hydroxylated (-111) face of monoclinic-phase ZrO2 bearing 4.5 bridging OH groups per square nanometer, C atom (in C9H24N3Zr; bonded to 2 H, N and C; one of 3 alike) of the adsorbed product of the step O-H* + Zr(NEtMe)4 → O-Zr(NEtMe)3* + HNEtMe, surface concentration Γ = 0.75 nm⁻² / r²SCAN+rVV10 (remark: the product may have lower forms) / carbon–hydrogen bond length: 1.10 Å / carbon–nitrogen bond length: 1.47 Å / bond length d(C-C): 1.52 Å / Δz above the uppermost heavy atom of the adsorbate-free surface: 1.8 Å
dehydrated amorphous SiO2 surface exposing strained silicon atoms and bearing 1.4 free OH groups per square nanometer, C atom (bonded to 3 H and S) of intact adsorbed MeSH, surface concentration Γ = 0.69 nm⁻² / r²SCAN+rVV10 (remark: one small patch, and a learned potential made the glass; the surface is metastable, as it has a lower form) / carbon–hydrogen bond length: 1.09 Å / carbon–sulfur bond length: 1.81 Å / Δz above the uppermost heavy atom of the adsorbate-free surface: 0.8 Å
clean (110) surface of RuAl, C atom (bonded to 2 H, C and S) of intact adsorbed BuSH, surface concentration Γ = 1.00 nm⁻² / r²SCAN+rVV10 (remark: at best metastable, as a reacted form is lower) / carbon–hydrogen bond length: 1.09 Å / bond length d(C-C): 1.52 Å / carbon–sulfur bond length: 1.85 Å / Δz above the uppermost heavy atom of the adsorbate-free surface: 3.1 Å
adsorbate-free CoSi2(111) cut to expose an intact Si-Co-Si sandwich layer, C atom (bonded to H, C and S, and to Si of the surface; one of 2 alike) of intact adsorbed thiophene, surface concentration Γ = 0.91 nm⁻² / r²SCAN+rVV10 / carbon–hydrogen bond length: 1.09 Å / bond length d(C-C): 1.48 Å / carbon–sulfur bond length: 1.84 Å / r(C_ads–Si_surf): 1.97 Å / Δz above the uppermost heavy atom of the adsorbate-free surface: 1.9 Å
half-monolayer (2×1) phase of O in triply coordinated sites on Mo(110), C atom (bonded to 3 H and O) of intact adsorbed MeOH, surface concentration Γ = 0.89 nm⁻² / r²SCAN+rVV10 / carbon–hydrogen bond length: 1.09 Å / carbon–oxygen bond length: 1.45 Å / Δz above the uppermost heavy atom of the adsorbate-free surface: 2.0 Å
pristine W(110), C atom (in C8H8O2Ru; bonded to H, 2 C and Ru; one of 4 alike) of reacted tricarbonyl(1,3-cyclohexadiene)ruthenium (split into C8H8O2Ru (on W) and CO (on W)), surface concentration Γ = 0.88 nm⁻² / r²SCAN+rVV10 (remark: other products may be lower) / carbon–hydrogen bond length: 1.08 Å / min. C-C bond distance: 1.40 Å / d_max(C–C): 1.50 Å / carbon–ruthenium bond length: 2.38 Å / Δz above the uppermost heavy atom of the adsorbate-free surface: 3.7 Å
non-crystalline Al2O3 carrying 7.2 OH per nm² of surface, C atom (in C2H6ClSi; bonded to 3 H and Si; one of 2 alike) of reacted SiMe2Cl2 (split into C2H6ClSi (on O) and Cl (with no bond to the surface)), surface concentration Γ = 0.90 nm⁻² / r²SCAN+rVV10 (remark: one small patch, and a learned potential made the glass; the surface is metastable, as it has a lower form; other products may be lower) / carbon–hydrogen bond length: 1.09 Å / carbon–silicon bond length: 1.84 Å / Δz above the uppermost heavy atom of the adsorbate-free surface: 0.5 Å
AlN(10-10), with one NH2 on each top Al and one H on each top N, C atom (in C2H7AlN; bonded to 3 H and C) of the adsorbed product of the step N-AlEt2* + NH3 → N-AlEt(NH2)* + C2H6 (earlier: AlEt3 monomer binds at N-H and loses Et as C2H6), coverage 1.08 per nm² / r²SCAN+rVV10 (remark: the product may have lower forms) / carbon–hydrogen bond length: 1.09 Å / bond length d(C-C): 1.54 Å / Δz above the uppermost heavy atom of the adsorbate-free surface: 2.7 Å
gaseous tetraethyltin (SnEt4), C atom (bonded to 3 H and C; one of 4 alike), gas phase, single molecule / r²SCAN+rVV10 / carbon–hydrogen bond length: 1.09 Å / bond length d(C-C): 1.53 Å
bare a-InGaZnO4, C atom (bonded to 3 H and Pt; one of 3 alike) of intact adsorbed Pt(MeCp)Me3, surface concentration Γ = 0.86 nm⁻² / r²SCAN+rVV10 (remark: one small patch, and a learned potential made the glass) / carbon–hydrogen bond length: 1.09 Å / carbon–platinum bond length: 2.05 Å / Δz above the uppermost heavy atom of the adsorbate-free surface: 3.7 Å
gaseous bis(1-dimethylamino-2-methyl-2-propoxo)tin (Sn(dmamp)2), C atom (bonded to 3 H and C; one of 4 alike), gas phase, single molecule / r²SCAN+rVV10 / carbon–hydrogen bond length: 1.09 Å / bond length d(C-C): 1.53 Å
bare Rh(111), C atom (bonded to H and 2 C, and to Rh of the surface) of intact adsorbed hexafluoroacetylacetone (enol), coverage 1.01 per nm² / r²SCAN+rVV10 / carbon–hydrogen bond length: 1.09 Å / min. C-C bond distance: 1.44 Å / d_max(C–C): 1.47 Å / r(C_ads–Rh_surf): 2.17 Å / Δz above the uppermost heavy atom of the adsorbate-free surface: 2.1 Å
clean (100) facet of the cubic polymorph of TaN (distorted structure), C atom (bonded to H and 2 C, and to Ta of the surface) of intact adsorbed hexafluoroacetylacetone (enol), surface concentration Γ = 0.65 nm⁻² / r²SCAN+rVV10 (remark: the thin slab distorts; the surface is metastable, as it has a lower form) / carbon–hydrogen bond length: 1.08 Å / min. C-C bond distance: 1.37 Å / d_max(C–C): 1.48 Å / r(C_ads–Ta_surf): 2.82 Å / Δz above the uppermost heavy atom of the adsorbate-free surface: 1.9 Å
bare Ir(111), C atom (bonded to 3 H and Al) of intact adsorbed AlMe2Cl, coverage 0.98 per nm² / r²SCAN+rVV10 (remark: partly dissociated, with a bond stretched by over 18%) / carbon–hydrogen bond length: 1.09 Å / carbon–aluminum bond length: 1.94 Å / Δz above the uppermost heavy atom of the adsorbate-free surface: 3.7 Å
β-Si3N4(0001) with 6.0 NH2 and 6.0 NH per nm², C atom (in C4H11NSi; bonded to 2 H, N and C) of the adsorbed product of the step N-SiH2(NEt2)* + H → N-SiH2(NEtCHMe)* + H2 (earlier: SiH2(NEt2)2 binds at N-H and loses NEt2 as HNEt2), coverage 0.67 per nm² / r²SCAN+rVV10 (remark: the product may have lower forms) / carbon–hydrogen bond length: 1.09 Å / carbon–nitrogen bond length: 1.46 Å / bond length d(C-C): 1.52 Å / Δz above the uppermost heavy atom of the adsorbate-free surface: 2.5 Å
Ru(0001), with a quarter layer of O in hcp hollows (2×2), C atom (in CH3Al; bonded to 3 H and Al) of reacted AlHMe2 (split into CH4Al (on O and Ru) and CH3 (on Ru)), coverage 0.99 per nm² / r²SCAN+rVV10 (remark: other products may be lower) / carbon–hydrogen bond length: 1.09 Å / carbon–aluminum bond length: 1.93 Å / Δz above the uppermost heavy atom of the adsorbate-free surface: 2.8 Å
unpassivated silicon (100) in the p(2×2) tilted-dimer structure, C atom (bonded to 3 H and C; one of 2 alike) of intact adsorbed AlMe2(OiPr), surface concentration Γ = 0.85 nm⁻² / r²SCAN+rVV10 (remark: at best metastable, as a reacted form is lower) / carbon–hydrogen bond length: 1.09 Å / bond length d(C-C): 1.51 Å / Δz above the uppermost heavy atom of the adsorbate-free surface: 2.0 Å
pristine bixbyite-type In2O3(111), C atom (in C5H7O2; bonded to H and 2 C) of reacted acetylacetone (enol) (split into C5H7O2 (on In) and H (on O)), surface concentration Γ = 0.56 nm⁻² / r²SCAN+rVV10 (remark: other products may be lower) / carbon–hydrogen bond length: 1.08 Å / min. C-C bond distance: 1.41 Å / d_max(C–C): 1.42 Å / Δz above the uppermost heavy atom of the adsorbate-free surface: 1.5 Å
pristine Cu(111), C atom (bonded to H and 2 N) of intact adsorbed imidazole, surface concentration Γ = 1.14 nm⁻² / r²SCAN+rVV10 / carbon–hydrogen bond length: 1.08 Å / shortest C–N bond length: 1.32 Å / distance from C to its farthest bonded N neighbor: 1.35 Å / Δz above the uppermost heavy atom of the adsorbate-free surface: 2.9 Å
bare monoclinic HfO2(001), C atom (bonded to 2 H, C and S) of intact adsorbed EtSH, coverage 0.95 per nm² / r²SCAN+rVV10 (remark: the surface is metastable, as it has a lower form; at best metastable, as a reacted form is lower) / carbon–hydrogen bond length: 1.09 Å / bond length d(C-C): 1.52 Å / carbon–sulfur bond length: 1.83 Å / Δz above the uppermost heavy atom of the adsorbate-free surface: 2.4 Å
clean (001) face of TiSi2 in the C54 structure, C atom (bonded to 3 H and In; one of 2 alike) of intact adsorbed InMe3, surface concentration Γ = 0.64 nm⁻² / r²SCAN+rVV10 (remark: the thin slab distorts; the surface is metastable, as it has a lower form; at best metastable, as a reacted form is lower) / carbon–hydrogen bond length: 1.09 Å / carbon–indium bond length: 2.19 Å / Δz above the uppermost heavy atom of the adsorbate-free surface: 3.5 Å
bare Al(111), C atom (bonded to H and 2 C; one of 3 alike) of intact adsorbed pyridine, coverage 0.91 per nm² / r²SCAN+rVV10 / carbon–hydrogen bond length: 1.08 Å / min. C-C bond distance: 1.38 Å / d_max(C–C): 1.39 Å / Δz above the uppermost heavy atom of the adsorbate-free surface: 4.5 Å
gaseous ethyldimethylamine (NEtMe2), C atom (bonded to 3 H and C), gas phase, single molecule / r²SCAN+rVV10 / carbon–hydrogen bond length: 1.09 Å / bond length d(C-C): 1.52 Å
TiN(111) with a complete O monolayer at the would-be N positions and 1/3 ML of H bound to O, C atom (in C4H8O; bonded to H, C and O, and to O of the surface) of reacted butanal (turned into C4H9O2 (with OH from the slab, on Ti)), surface concentration Γ = 1.08 nm⁻² / r²SCAN+rVV10 (remark: an idealized termination; other products may be lower) / carbon–hydrogen bond length: 1.09 Å / bond length d(C-C): 1.51 Å / carbon–oxygen bond length: 1.51 Å / r(C_ads–O_surf): 1.37 Å / Δz above the uppermost heavy atom of the adsorbate-free surface: 1.5 Å
hydroxylated wz-ZnO(0001) (5.6 μ-OH nm⁻²), C atom (bonded to H and 2 C; one of 5 alike) of intact adsorbed aniline, surface concentration Γ = 0.92 nm⁻² / r²SCAN+rVV10 (remark: the slab has an unscreened polarization field; a bond of the surface opens) / carbon–hydrogen bond length: 1.09 Å / min. C-C bond distance: 1.39 Å / d_max(C–C): 1.40 Å / Δz above the uppermost heavy atom of the adsorbate-free surface: 1.1 Å
bare GaAs(110), C atom (bonded to 2 H, O and C) of intact adsorbed EtOH, coverage 0.74 per nm² / r²SCAN+rVV10 / carbon–hydrogen bond length: 1.09 Å / carbon–oxygen bond length: 1.45 Å / bond length d(C-C): 1.51 Å / Δz above the uppermost heavy atom of the adsorbate-free surface: 2.4 Å
gaseous (1,5-cyclooctadiene)(ethylcyclopentadienyl)iridium (Ir(EtCp)(cod)), C atom (bonded to H, 2 C and Ir; C-C 1.42 to 1.44 Å, C-Ir 2.28 Å; one of 2 alike), gas phase, single molecule / r²SCAN+rVV10 / carbon–hydrogen bond length: 1.08 Å
gaseous trimethyl(pyrrolidino)silane (SiMe3(NC4H8)), C atom (bonded to 3 H and Si; one of 3 alike), gas phase, single molecule / r²SCAN+rVV10 / carbon–hydrogen bond length: 1.09 Å / carbon–silicon bond length: 1.87 Å
clean NiSi(010) surface (indexed in Pnma with b as the shortest axis), C atom (in CH3; bonded to 3 H, and to Si of the surface) of reacted AlMe2(OiPr) (split into C4H10AlO (on Ni and Si) and CH3 (on Si)), surface concentration Γ = 0.44 nm⁻² / r²SCAN+rVV10 (remark: the thin slab distorts; the surface is metastable, as it has a lower form; other products may be lower) / carbon–hydrogen bond length: 1.09 Å / r(C_ads–Si_surf): 1.89 Å / Δz above the uppermost heavy atom of the adsorbate-free surface: 1.9 Å
hydroxylated anatase TiO2(001), with 4.7 terminal OH per nm², C atom (in C2H5Zn; bonded to 2 H, C and Zn) of the adsorbed product of the step O-H* + ZnEt2 → O-ZnEt* + C2H6, coverage 0.78 per nm² / r²SCAN+rVV10 (remark: the real surface's full reconstruction is left out; the product may have lower forms) / carbon–hydrogen bond length: 1.09 Å / bond length d(C-C): 1.53 Å / carbon–zinc bond length: 1.93 Å / Δz above the uppermost heavy atom of the adsorbate-free surface: 2.9 Å
gaseous tert-butanethiol (tBuSH), C atom (bonded to 3 H and C; one of 3 alike), gas phase, single molecule / r²SCAN+rVV10 / carbon–hydrogen bond length: 1.09 Å / bond length d(C-C): 1.52 Å